DFT results

1. clean (110) surface of GaP, reaction GaCl(g) → GaCl* (adsorption of a growth species), cell area 1.25 nm²: r2SCAN+rVV10 shortest bond from the adsorbed Ga to the surface's P 2.51 Å, shortest bond from the adsorbed Ga to the surface's Ga 2.68 Å, shortest bond from the adsorbed Cl to the surface's Ga 2.42 Å